Simulation summary

Formula	Symmetry	Method	Bulk modulus [GPa]
ZrSi2C3	Pmm2	PBEsol	184
YSc3Ge4	Cm	PBEsol	95
La2PtGa	Amm2	PBEsol	71
LuGe2NbO8	I-4	CAM-B3LYP	224
ordered Zn0.8Hg0.2Te	R3m	Stillinger-Weber (force field)	50
ordered AgMgInTe0.5Se2.5	P1	PBEsol	49
Y2CoSn3	Cm	PET-OMat-S (machine-learned potential)	71
SbScO3	R3m	r2SCAN	88
ordered Cd0.625Hg0.375Se0.5Te0.5	R3m	MACE-MPA-0 (machine-learned potential)	36
HfZrCN	P4/mmm	PBEsol	263
SrPtO3	Cmcm	HSE06	165
TaWAu8	Cmmm	PBEsol	195